We ran optB88-vdW//r²SCAN+rVV10 on tricarbonyl(trimethylenemethane)ruthenium adsorbed on a full inhibitor layer of phenylphosphonic acid (bound by PhPO3H2 → PC6H6O3* + ½ H2; 1.9 per nm²) on bare Ru(0001) (1.57 nm² cell) (remark: not checked against measurements) and found that its energy change on adsorption of the intact molecule (negative if bound) is -0.75 eV.

We ran rev-vdW-DF2//r²SCAN+rVV10 on tris(methylcyclopentadienyl)yttrium adsorbed on a full inhibitor layer of (dimethylamino)trimethylsilane (bound by SiMe3(NMe2) + H* → SiC3H9* + C2H7N; 2.5 per nm²) on non-crystalline HfO2 with 6.7 surface OH groups per square nanometer (in-plane cell area 1.19 nm²) (remark: not checked against measurements; one patch of a glass that a learned potential made) and found that its energy change on adsorption of the intact molecule (negative if bound) is -0.75 eV.

We ran optB88-vdW//r²SCAN+rVV10 on Si2Cl6 adsorbed on a full inhibitor layer of butanethiol (bound by BuSH → C4H9S* + ½ H2; 5.6 per nm²) on clean TiN(100) (in-plane cell area 1.78 nm²) (remark: not checked against measurements; the reference layer relaxed to a lower form) and found that its energy change on adsorption of the intact molecule (negative if bound) is -0.54 eV.

We ran ωB97M-V//r²SCAN+rVV10 on Mo(CO)6 adsorbed on a full inhibitor layer of (dimethylamino)dimethyl(octyl)silane (bound by SiMe2(nOct)(NMe2) + H* → SiC10H23* + C2H7N; 2.8 per nm²) on non-crystalline SiO2 with 4.1 surface OH groups per square nanometer (in-plane cell area 1.45 nm²) (remark: not checked against measurements; one patch of a glass that a learned potential made; the slab has a lower form) and found that its energy change on adsorption of the intact molecule (negative if bound) is -0.84 eV.

When bis(cyclopentadienyl)nickel adsorbed on a full inhibitor layer of aniline (bound by aniline → C6H6N* + ½ H2; 5.4 per nm²), less one molecule per cell, on bare Cu(111) slab (in-plane cell area 1.48 nm²) is calculated with r²SCAN+rVV10 (remark: not checked against measurements), the energy change on adsorption of the intact molecule (negative if bound) is -0.56 eV.

We ran r²SCAN+rVV10 on MoF6 adsorbed on a full inhibitor layer of ethanol (bound by EtOH → C2H5O* + ½ H2; 6.7 per nm²), less one molecule per cell, on bare W(110) slab (in-plane cell area 1.48 nm²) (remark: not checked against measurements; the adsorbed precursor is ionized, so this holds only at about one per cell; the reference layer relaxed to a lower form) and found that its energy change on adsorption of the intact molecule (negative if bound) is -2.08 eV.

When Si(NCO)4 adsorbed on a full inhibitor layer of (dimethylamino)trimethylsilane (bound by SiMe3(NMe2) → SiC5H14N* + ½ H2; 2.0 per nm²) on bare Mo(110) slab (in-plane cell area 1.54 nm²) is calculated with r²SCAN+rVV10 (remark: not checked against measurements; it binds more strongly between the inhibitors), the energy change on adsorption of the intact molecule (negative if bound) is -0.62 eV.